First-principles data

BaCaTe₂ in P6₃/mmc | r2SCAN+rVV10 | bulk modulus: 36 GPa
LaAu₂GaAl in P4/nmm | r2SCAN | bulk modulus: 103 GPa
weberite-type Ba₂U₂O₇ | r2SCAN+U | bulk modulus: 112 GPa
langbeinite-type Rb₂Cd₂(SO₄)₃ | r2SCAN | bulk modulus: 37 GPa
CuFeF₅ in P-1 | r2SCAN+U | bulk modulus: 43 GPa
Sr₃Pt₄In₂ in C2/m | r2SCAN | bulk modulus: 73 GPa
Pd₈Sb₂As in C2/m | r2SCAN | bulk modulus: 147 GPa
BaZnO2 in P3121 | r2SCAN | bulk modulus: 93 GPa
CaSn(PO₄)₂ in P-3 | r2SCAN | bulk modulus: 60 GPa
Ti₃Ir₂CuGa₂Al in Amm2 | r2SCAN | bulk modulus: 179 GPa
Y₂Ni₄RhGa₃ in P-4m2 | r2SCAN | bulk modulus: 131 GPa
Sr₂Zn₂Sn in C2/m | r2SCAN | bulk modulus: 36 GPa
Hf₃InB in Pm-3m | r2SCAN | bulk modulus: 132 GPa
TaW₃ in Cm | r2SCAN | bulk modulus: 290 GPa
Mn2Co4Ga2C in I4/mmm | r2SCAN | bulk modulus: 200 GPa
CaV₂(PO₄)₃ in C2 | r2SCAN+U | bulk modulus: 140 GPa
NiV2O6 in C2/c | r2SCAN+U | bulk modulus: 71 GPa
MgSnP₁₄ in Pnma | r2SCAN | bulk modulus: 25 GPa
aluminium oxychloride in Pmmn | r2SCAN+rVV10 | bulk modulus: 54 GPa
MnRhZn₆ in Fm-3m | r2SCAN | bulk modulus: 123 GPa
Mg₅Ag₆Zn in Immm | r2SCAN | bulk modulus: 74 GPa
CaHfAs₂ in R-3m | r2SCAN | bulk modulus: 78 GPa
Ba2YIn2Bi4 in C2/m | r2SCAN+rVV10 | bulk modulus: 33 GPa
NiGeF₆ in P-31c | r2SCAN+U | bulk modulus: 60 GPa